{"compound": "K4HgPAs", "space_group": "R3m", "system": "Ge substituting for As, 1 in 4", "method": "PBEsol", "total spin magnetic moment of the cell [μB]": 1, "largest local magnetic moment (spin contribution) [μB]": 0.122}
{"compound": "alpha-LiH2N", "space_group": "I-4", "system": "C substituting for N, 12.5% C", "method": "PBEsol", "total spin magnetic moment of the cell [μB]": 1}
{"compound": "calcium iridate", "space_group": "Cmcm", "system": "tantalum at the iridium position (Ta_Ir), 1/6 substitution", "method": "PBEsol", "remark": "doubtful", "total spin magnetic moment of the cell [μB]": 1.724}
{"compound": "Cd2HgSTe2", "space_group": "P3m1", "system": "arsenic at the tellurium position (As_Te) (next to 1 Cd and 3 Hg), 1/8 substitution", "method": "LDA", "remark": "doubtful", "total spin magnetic moment of the cell [μB]": 0.009, "largest local magnetic moment (spin contribution) [μB]": 0.002}
{"compound": "Ge3SiO8", "space_group": "Cmmm", "system": "nitrogen at the oxygen position (N_O) (site 3 of 3), 1/16 substitution", "method": "r²SCAN", "total spin magnetic moment of the cell [μB]": 1}
{"compound": "CdMg4S5", "space_group": "Cm", "system": "neutral vacancy on the magnesium sublattice (V_Mg) (site 2 of 4), simulation box of 30 atoms", "method": "LDA", "total spin magnetic moment of the cell [μB]": 1.91, "largest local magnetic moment (spin contribution) [μB]": 0.234}
{"compound": "TiSnSi2O8", "space_group": "Immm", "system": "Sb substituting for Si, 1 in 6", "method": "PBE", "remark": "doubtful", "total spin magnetic moment of the cell [μB]": 0.333, "largest local magnetic moment (spin contribution) [μB]": 0.157}
{"compound": "potassium orthomolybdate", "space_group": "P-1", "system": "barium at the potassium position (Ba_K) (site 2 of 2), 1/8 substitution", "method": "PBEsol", "total spin magnetic moment of the cell [μB]": 0.924}
{"compound": "Ga3Te2Se", "system": "antimony at the tellurium position (Sb_Te) (site 4 of 4) in a sheet, 1/12 substitution", "method": "LDA", "remark": "doubtful", "total spin magnetic moment of the cell [μB]": 0.441, "largest local magnetic moment (spin contribution) [μB]": 0.136}
{"compound": "GaAl2N3", "space_group": "Pm", "system": "titanium at the gallium position (Ti_Ga) (site 1 of 2), 1/4 substitution", "method": "revPBE", "remark": "doubtful: the moment doesn't fit the electron count, so bands are partly filled on this k-mesh", "total spin magnetic moment of the cell [μB]": 0.812, "largest local magnetic moment (spin contribution) [μB]": 0.501}
{"compound": "Mg2C2O3Se3", "space_group": "C2", "system": "phosphorus at the oxygen position (P_O) (3-fold site), 1/9 substitution", "method": "PBE", "total spin magnetic moment of the cell [μB]": 1, "largest local magnetic moment (spin contribution) [μB]": 0.253}
{"compound": "GaAlAs2", "space_group": "P3m1", "system": "neutral vacancy on the arsenic sublattice (V_As) (site 4 of 6), simulation box of 48 atoms", "method": "r²SCAN", "remark": "doubtful", "total spin magnetic moment of the cell [μB]": 0.936}